Calculated properties

* V₃B₄ (P4̄m2): r2SCAN crystal density 5.52 g/cm3, crystal binding energy relative to isolated atoms 6.42 eV per atom, DOS at EF 0.301 per eV per atom; vs expt.: V3B4 (D7b, Mn3B4 type, Immm): density = 5.44 g/cm³ (X-ray density)
* ZrTi₂O₂ (Cmmm): r2SCAN crystal density 5.94 g/cm3, ΔE vs. competing phases 35 meV per atom, crystal binding energy relative to isolated atoms 6.47 eV per atom, DOS at EF 0.33 per eV per atom
* CaSn₃S₄ (Cmc2₁): r2SCAN+rVV10 crystal density 4.57 g/cm3, crystal binding energy relative to isolated atoms 4.08 eV per atom
* Li₂Si₇O₁₅ (Aem2): r2SCAN+rVV10 crystal density 2.36 g/cm3, ΔE vs. competing phases 23 meV per atom, crystal binding energy relative to isolated atoms 6.28 eV per atom
* NaScS₂ (R3̄m): r2SCAN+rVV10 crystal density 2.76 g/cm3, ΔE vs. competing phases -174 meV per atom, crystal binding energy relative to isolated atoms 4.91 eV per atom
* Tl₂InTaS₄ (I4̄2m): r2SCAN+rVV10 crystal density 6.26 g/cm3, ΔE vs. competing phases 126 meV per atom, crystal binding energy relative to isolated atoms 4.24 eV per atom
* Cs₂CrVBr₆ (I4/mmm): r2SCAN+U+rVV10 crystal density 4.62 g/cm3
* Ti₅N₄H (R3̄m): r2SCAN crystal density 5.22 g/cm3, ΔE vs. competing phases 23 meV per atom, crystal binding energy relative to isolated atoms 6.16 eV per atom, DOS at EF 0.54 per eV per atom
* KBS2 (R-3c): r2SCAN+rVV10 crystal density 1.97 g/cm3, ΔE vs. competing phases -43 meV per atom, crystal binding energy relative to isolated atoms 4.36 eV per atom
* Li2BeZnAs2 (P-4m2): r2SCAN crystal density 4.12 g/cm3, ΔE vs. competing phases 77 meV per atom, crystal binding energy relative to isolated atoms 2.89 eV per atom
* Hf₂SnN₃ (R3̄m): r2SCAN+rVV10 crystal density 10.00 g/cm3, ΔE vs. competing phases 65 meV per atom, crystal binding energy relative to isolated atoms 6.66 eV per atom, DOS at EF 0.10 per eV per atom
* K₂MgIn₆ (P3̄m1): r2SCAN crystal density 4.96 g/cm3, crystal binding energy relative to isolated atoms 2.15 eV per atom, DOS at EF 0.536 per eV per atom
* 2H-lead diiodide: r2SCAN+rVV10 crystal density 6.03 g/cm3, ΔE vs. competing phases -732 meV per atom, crystal binding energy relative to isolated atoms 2.74 eV per atom; vs expt.: density = 6.16 g/cm³ (2H), cohesive energy = 2.02 eV per atom (heats of formation)
* KAuTe (Cmcm): r2SCAN+rVV10 crystal density 5.98 g/cm3, ΔE vs. competing phases 40 meV per atom, crystal binding energy relative to isolated atoms 3.10 eV per atom
* TcIr₂ (I4/mmm): r2SCAN crystal density 18.86 g/cm3, crystal binding energy relative to isolated atoms 7.02 eV per atom, DOS at EF 0.841 per eV per atom
* TcIrB₄ (P2₁/m): r2SCAN+rVV10 crystal density 10.08 g/cm3, ΔE vs. competing phases 8 meV per atom, crystal binding energy relative to isolated atoms 6.88 eV per atom, DOS at EF 0.17 per eV per atom